Computed values

zinc-blende BAs, beryllium incorporated on the boron sublattice (Be(B)), charge state -1, free-carrier scattering neglected | r²SCAN + T-matrix and Boltzmann transport (remark: this method missed its lab check on dopants that give free carriers) | kL (300 K, defect conc. 1e17 cm⁻³) 1440 W/m·K | lattice component of the thermal conductivity at room temperature with 1 × 10¹⁸ defects per cm³ 1360 W/m·K | κL at room temperature with 1 × 10¹⁹ defects/cm³ 909 W/m·K | κ_latt(300 K) at a defect concentration of 1×10²⁰ cm⁻³ 306 W/m·K | 300 K lattice thermal conductivity at a defect density of 1E21 cm-3 102 W/m·K
amorphous Si3N4 film surface with NH2 and NH site densities of 4.3 and 4.3 nm⁻², respectively, reaction [C6H5S]* + MoO2Cl2 → Cl* + [C6H5S]MoO2Cl at a full inhibitor layer of benzenethiol (bound by PhSH + NH2* → C6H5S* + NH3; 3.4 per nm²), 1.16 nm² surface unit cell | r²SCAN+rVV10 (remark: one patch of a glass that a learned potential made; the slab has a lower form) | Mo–S distance of the forming or breaking bond in the activated complex 2.46 angstrom | Cl–Si distance of the forming or breaking bond in the activated complex 2.56 angstrom | Mo–Cl distance of the forming or breaking bond in the activated complex 2.51 angstrom | S–Si distance of the forming or breaking bond in the activated complex 2.64 angstrom
HfSiO4 glass, reaction Hf-O + NH3 → Hf-NH2 + H-O of one molecule with one Hf-O bond, for the bond with the lowest-energy transition state found | PBE0-D3(BJ) on r²SCAN+rVV10 geometries (remark: barely checked against measurements; a learned potential made the glass; probably about 0.2 eV too low, to judge by coupled cluster on molecules; the search is unsure in glasses with a metal; the attacked bond doesn't fully break; includes the molecule's move from another atom, where it may react more easily) | Ea (from the molecule's lowest state next to the bond) 0.47 eV
pristine TiN(100), reaction W(CO)6 → W(CO)5* + CO*, 1.16 nm² surface unit cell | r²SCAN+rVV10 | dTS(W–C) of the bond cleaved in the reaction 2.50 angstrom | lower bound on ν_imag of the transition state 169 cm-1 | ZPE correction to ETS (reference: separated reactants) -0.05 eV
one carbon atom incorporated on the scandium sublattice of Al3Sc at 2.6 Å below the Al/Sc-terminated (111) face, optimized geometry has C off its nominal site | r²SCAN+rVV10 on rescaled rev-vdW-DF2 geometries (remark: the same calculation in rev-vdW-DF2 missed its lab check on pure metals) | formation energy of substitutional C at the Sc site with respect to CH4(g) − 2 H2(g) and Sc(s) 4.50 eV | energy of segregation from the corresponding site 4.9 Å deep to this site (negative if favorable) -0.43 eV
zinc-blende GaP, hydrogen interstitial (H(i)), charge 0, spin 1/2, about C3v symmetry, nucleus: P with 4 Ga at 2.36 Å, 5.96 Å from the atom with the most spin, mean of 3 alike | PBEsol on HSE06 geometries (remark: this charge is never the stable one; the isotropic part lacks core polarization; in a test radical the isotropic part was over 25% off the all-electron value) | A_iso(³¹P) 32.3 MHz | axial hyperfine parameter b of phosphorus-31 (with A∥ = a + 2b) 4.04 MHz
bare Mo(110), reaction Mo(PhEt)2 → C16H19Mo* + H* (by C-H scission; Mo(PhEt)2 = bis(ethylbenzene)molybdenum) at a full inhibitor layer of acetylacetone (enol) (bound by Hacac → C5H7O2* + ½ H2; 3.3 per nm²), less one molecule per cell,, 1.54 nm² cell, gas at 10 Pa | transition-state theory on r²SCAN+rVV10 (remark: not checked against measurements; assumes that the H is carried off; with estimated vibrations) | log10 of the site-normalized net reaction rate in s⁻¹ at 150 °C, with competing channels neglected 1.0 | log10 of the site-normalized net reaction rate in s⁻¹ at 250 °C, with competing channels neglected 0.4 | log10 of the site-normalized net reaction rate in s⁻¹ at 350 °C, with competing channels neglected 0.0
gas-phase ion-pair formation e⁻ + Ru(EtCp)Et(CO)2 → Ru(EtCp)(CO)2⁻ + C2H5⁺ + e⁻ | ωB97M-V//ωB97X-D3(BJ) (remark: not checked against measurements) | thermodynamic threshold (T = 0 K) 8.50 eV
amorphous In-Ga-Zn oxide (In:Ga:Zn = 2:1:1), O atom (neighbours Ga at 1.84 Å (which has 4 O), Zn at 1.92 Å (4 O), In at 2.17 Å (6 O), In at 2.59 Å (5 O); 2.63 Å from the defect) at an O vacancy (charge 0; the missing O was bonded to 2 In and 1 Ga; nearest metals In at 1.6 Å, In at 1.8 Å, In at 2.7 Å, Ga at 2.8 Å and Ga at 3.4 Å) | LAK ΔSCF on r²SCAN geometries (remark: not checked against measurements; a learned potential made the glass) | O 1s BE shift vs. mean O BE of the defect-free film 0.44 eV
ZrC (space group Fm-3m), vacancy-assisted copper migration, replacing carbon, with a carbon-site vacancy as its partner | RPBE on r²SCAN geometries (remark: the same calculation in r2SCAN missed its lab check) | Q at fixed vacancy concentration 2.69 eV
fluorinated bixbyite In2O3(111), with 3.4 F per nm², reaction In* + 3 F* + HNMe2(g) → In vacancy + InF2(NMe2)(g) + HF(g) at a top In atom (originally bonded to 3 O and 3 F), 1.78 nm² cell | rev-vdW-DF2//r²SCAN+rVV10 (remark: r2SCAN+rVV10 missed its lab check on which materials etch) | ΔE_rxn per atom removed (overall reaction) 5.84 eV
5-layer stack of BN in Ab Bc Ca Bc Ab stacking, anion positions in capital letters, lowest atomic plane first | rev-vdW-DF2 (remark: not checked against measurements) | atom-averaged electrostatic potential of layer 2 minus that of layer 1 (counting from the bottom) 163.0 mV | atom-averaged electrostatic potential of layer 3 minus that of layer 2 (counting from the bottom) 137.1 mV | atom-averaged electrostatic potential of layer 4 minus that of layer 3 (counting from the bottom) -137.1 mV | atom-averaged electrostatic potential of layer 5 minus that of layer 4 (counting from the bottom) -163.0 mV